Calculated properties

formula  space group  system  functional  remark  result
phenakite (beryllium orthosilicate)  -  T/K = 300  DFT-r2SCAN  -  lattice thermal conductivity along the a axis within a single 100 nm grain 18 W m⁻¹ K⁻¹; grain-interior phonon thermal conductivity parallel to b at 100 nm grain size 18 W m⁻¹ K⁻¹; phonon thermal conductivity in the c direction inside one 100 nm grain 35 W m⁻¹ K⁻¹
La3Sn7  Cmmm, orthorhombic  -  DFT-r2SCAN  -  electrical resistivity along the a axis at 300 K 62 μΩ·cm; electrical resistivity along the b axis at 300 K 120 μΩ·cm; resistivity parallel to c at 300 K 86 μΩ·cm
BaGa2O4 (barium gallate)  Ama2, orthorhombic  holes  HSE06 + spin-orbit coupling  -  S (900 K, doping 1e+18 cm⁻³) 839 μV/K; S (900 K, doping 1e+19 cm⁻³) 641 μV/K; S (900 K, doping 1e+20 cm⁻³) 443 μV/K; S (900 K, doping 1e+21 cm⁻³) 247 μV/K
Sr2CuFeO3S  P4/nmm  at 300 K  DFT-r2SCAN  -  lattice thermal conductivity 2.5 W m⁻¹ K⁻¹; lattice thermal conductivity κ_l in the absence of isotopic disorder 2.5 W m⁻¹ K⁻¹; phonon thermal conductivity for a grain size of 100 nm 2.0 W m⁻¹ K⁻¹; lattice thermal diffusivity 1.0 mm²/s; isochoric heat capacity Cv 2.44 MJ/(m³ K); specific-heat-weighted anharmonic phonon linewidth in percent of frequency 6.3
Pd5Si2  C2/c  -  DFT-r2SCAN  -  superconducting T_c for a Coulomb pseudopotential of 0.10 0.30 K; superconducting T_c for a Coulomb pseudopotential of 0.16 0.00 K
Nb7Ru6B8  P6/m, hexagonal  -  DFT-r2SCAN  -  √⟨u²⟩ per Cartesian component for Nb at 0 K 0.030 Å; √⟨u²⟩ per Cartesian component for Ru at 0 K 0.031 Å; √⟨u²⟩ per Cartesian component for B at 0 K 0.055 Å
CaSn2O3  Pnma, orthorhombic  n-type carriers  r2SCAN + spin-orbit coupling  -  S (600 K, doping 1e+18 cm⁻³) -518 μV/K; S (600 K, doping 1e+19 cm⁻³) -321 μV/K; S (600 K, doping 1e+20 cm⁻³) -139 μV/K; S (600 K, doping 1e+21 cm⁻³) -40 μV/K
orthorhombic AISe  -  -  r2SCAN + spin-orbit coupling  The undoped crystal's own electrons and holes change the coefficient by 10 μV/K or more up to 10¹⁸ per cm³ at 600 K and up to 10¹⁹ at 900 K, and the second set's often at heavier doping and lower temperature too. Those values, of which some even have their sign reversed, hang on the gap, and on giving electrons and holes the same relaxation time. r2SCAN usually makes a gap too narrow. HSE06 gives these bands a gap of 0.99 eV  intrinsic Seebeck coefficient along the a axis at 300 K -526 μV/K; intrinsic Seebeck coefficient along the a axis at 600 K -309 μV/K; intrinsic Seebeck coefficient along the a axis at 900 K -221 μV/K; thermoelectric power of the undoped crystal parallel to the b axis at 300 K -728 μV/K; thermoelectric power of the undoped crystal parallel to the b axis at 600 K -366 μV/K; thermoelectric power of the undoped crystal parallel to the b axis at 900 K -251 μV/K
CaAl2As2O7  R32  at 300 K  DFT-r2SCAN  -  frequency at which the normalised accumulated lattice thermal conductivity for 100 nm crystallites reaches 50% 79 cm-1; frequency at which the normalised accumulated lattice thermal conductivity for 100 nm crystallites reaches 90% 183 cm-1
AgAuP3  C2/m, monoclinic  T/K = 300  DFT-r2SCAN  -  median speed of heat-carrying phonons along the lowest-κ direction 1.4 km/s; median τ_ph (heat carriers, lowest-κ direction) 5.2 ps
YInSeS  R3m  at 300 K  r2SCAN+rVV10  -  third-order force as a percentage of the second-order force for classical thermal displacements 22; percentage contribution of four-phonon processes to the scattering of heat-carrying phonons 23; wave-like tunneling share of κ_L in percent 12
NaCu3F7  C2/c  -  DFT-r2SCAN  without LO-TO splitting  top zone-centre optical mode 567 cm-1